Formula & Space group & System & Theory & Remark & Result \\
\hline
magnesium-doped tetragonal Hf$_{0.5}$Zr$_{0.5}$O$_2$ (space group P42/nmc) with Mg on 9.38% of its cation sites and compensating vacancies on 4.69% of its O sites & - & zero stress, one Zr$_{15}$Hf$_{14}$Mg$_3$O$_{61}$ special quasirandom structure (SQS) & HSE & not checked against measurements & shortest lattice parameter of the pseudocubic cell 5.064 Å; median of the three pseudocubic lattice parameters 5.065 Å; max(a$_{pc}$, b$_{pc}$, c$_{pc}$) 5.121 Å \\
ThCr2Si2-type LaPd$_2$As$_2$ & - & relaxed using the r2SCAN functional & LAK + Boltzmann transport with a constant mean free path & the same calculation in r2SCAN missed its lab check & apparent carrier concentration from the magnitude of the mean Hall coefficient at 295 K 1.82 ×10²² cm⁻³; Hall mobility at 295 K divided by the mean free path in nm 1.79 cm²/Vs \\
isolated P⁰–Y⁰ atom pair & - & head-on approach along the lowest potential curve found, at the stated c.m. energy & scalar-relativistic CCSD(T) & not checked against measurements & turning-point distance for a collision energy of 1 eV 1.827 Å; turning-point distance for a collision energy of 3 eV 1.744 Å; turning-point distance for a collision energy of 10 eV 1.564 Å; turning-point distance for a collision energy of 100 eV 1.039 Å; turning-point distance for a collision energy of 300 eV 0.770 Å; turning-point distance for a collision energy of 1000 eV 0.524 Å \\
HfO$_2$:(Lu,Ta) in the polar Pca2₁ phase, on 12.5% and 12.5% of cation sites respectively & - & zero external stress, one Hf$_{24}$Lu$_4$Ta$_4$O$_{64}$ SQS supercell, one domain, index 1 for the long axis and 3 for the polar axis, pointing along P relative to fluorite & DFT-LDA & not checked against measurements & elastic modulus C11 411 GPa; elastic modulus C22 405 GPa; elastic modulus C33 386 GPa; elastic modulus C23 137 GPa; elastic modulus C13 130 GPa; elastic modulus C12 166 GPa \\
clean Rh(111) & - & butanethiol adsorbed, 0.99 nm² supercell, gas pressure 10 Pa & transition-state theory on r2SCAN+rVV10 & r2SCAN+rVV10's magnetism here may be an artefact & log10 θ$_{mol}$,eq (fractional, non-reactive) at 250 °C 0.0 \\
amorphous In-Ga-Zn-O (In:Ga:Zn = 2:1:1) & - & Ga atom (neighbours O at 1.86, 1.87, 1.96 and 2.08 Å; H at 1.70 Å; nearest metal In at 3.08 Å; 1.7 Å from the defect) at an O vacancy holding two H (charge +1; as two H on metals; the missing O was bonded to 1 In, 1 Ga and 1 Zn; nearest metals Zn at 1.7 Å, Ga at 2.0 Å, In at 2.3 Å, Ga at 2.8 Å and Zn at 3.6 Å) & HSE06 on r2SCAN geometries & a learned potential made the glass; the structure isn't a minimum in HSE06; this method's Ga and In couplings were 30 to 70% too small in two measured radicals; the isotropic part lacks core polarization; this form is never the stable one in HSE06 & Ga-69 isotropic HFCC 196 MHz; ⁶⁹Ga principal hyperfine coupling (smallest in magnitude) 171 MHz; intermediate-magnitude principal component of the gallium-69 hyperfine interaction 174 MHz; ⁶⁹Ga hyperfine coupling A$_{zz}$ (largest-magnitude principal value) 243 MHz \\
reaction cyclo[C(CH2CH3)CH2CH2CHCH]* → EtCpH* + H* on Ru(10-11) & - & EtCpH: 1-ethylcyclopentadiene & RPBE//rev-vdW-DF2 & - & activation energy (E$_a$) relative to the adsorbed reactant state 0.15 eV \\
gas-phase dissociation Ti(NH2)2(NMe2)2 → Ti(NH2)(NMe2)2 + NH2 & - & - & ωB97M-V//ωB97X-D3(BJ) & not checked against measurements & energy required to break the bond at T = 0 K 3.66 eV \\
amorphous In-Ga-Zn-O (In:Ga:Zn = 3:1:1) & - & O atom (bonded to 2 In, 1 Ga and 1 Zn at 1.88 to 2.37 Å), defect-free quenched configuration #3 & LAK on r2SCAN geometries & such values missed their lab check; a learned potential made the glass & ¹⁷O quadrupole coupling constant (C_Q) -1.82 MHz \\
gas-phase reaction BMe3(C2H4) → BMe3 + C2H4 & - & - & PBE0-D3(BJ) & a ligand is only loosely held & d$_{min}$(B-C) to the leaving ligand in the reactant 3.477 Å; longest B-C(leaving ligand) distance in the reactant geometry 3.484 Å; total Wiberg-Mayer bond index to the leaving ligand 0.00; q$_{Bader}$(leaving ligand) in the reactant 0.01 e; unrelaxed electronic dissociation energy 10 kJ/mol \\
clean Cu(111) & - & Cl atom (bonded to Mo) of intact adsorbed MoCl5, coverage = 1.14/nm2 & r2SCAN ΔSCF on r2SCAN+rVV10 geometries & its lab check passed, but had no case like this; a charge-transfer final state, so the main line may lie higher; may include a change of magnetic state & Cl 2p3/2 binding energy (referenced to the Fermi level, calibrated to one measured line) 197.23 eV \\
non-crystalline In-Zn oxide of metal composition In:Zn = 1:2 & - & O vacancy (charge +1; the missing O was bonded to 1 In and 2 Zn; nearest metals Zn at 1.9 Å, In at 2.0 Å, Zn at 2.9 Å, Zn at 3.3 Å and Zn at 3.4 Å) & HSE06 on r2SCAN geometries & not checked against measurements; a learned potential made the glass; it may ionize in a larger cell; this form is never the stable one in HSE06 & standard deviation of the complete electron paramagnetic resonance line shape from hyperfine coupling to indium, gallium and hydrogen nuclei 286.7 mT; rms EPR linewidth ΔB$_{rms}$ (whole pattern, In, Ga and H hyperfine structure, top-contributing nucleus left out) 8.1 mT; normalized participation ratio of the spin density (~160-atom cell) 0.049 \\
hydrogen-containing amorphous carbon (36 at.% H, cell formula C$_{96}$H$_{54}$) & - & reaction C=C + H2O → C(OH)-CH of one molecule with one C=C bond, lowest value found among bonds of this type & r2SCAN on r2SCAN+rVV10 geometries & barely checked against measurements; the glass is a bond-switching model; probably about 0.2 eV too low, to judge by coupled cluster on molecules & energy of the transition state with respect to the separated reactants (free molecule and glass) 1.65 eV \\
RuTi & Pm-3m & γ-line for a rigid shift of 1/2[1-11] on the (110) plane & r²SCAN & - & length of the slip vector, b 2.655 Å \\
SiO2 on Si(110) & - & Si atom (bonded to 4 O at 1.57 to 1.74 Å; 2.4 Å from the defect's centre; 2.1 Å into the amorphous SiO2 from the interface) at interstitial H (charge +1; 3.0 Å into the amorphous SiO2 from the interface) in a stack & PBEsol ΔSCF on HSE06 geometries & atoms' shifts narrowly missed their lab check; one small model of the interface; the frozen core made Si's shifts 12% too large in test molecules & Si 2p chemical shift relative to the same atom in the absence of the defect 1.37 eV; initial-state Si 2p binding energy shift relative to the same atom in the defect-free structure 1.43 eV; ΔE$_B$^final(Si 2p), screening term only, vs. the same atom without the defect -0.06 eV \\
aluminium oxide (Al$_2$O$_3$) & R-3c & α-Al2O3 structure type, subjected to tensile hydrostatic stress & r²SCAN & past the first instability in r2SCAN & shortest interatomic distance d(Al–O) at the highest stress for pairs that were neighbours before straining 2.11 Å; d$_{max}$(Al–O) at peak stress over pairs that are neighbors at zero strain 2.14 Å \\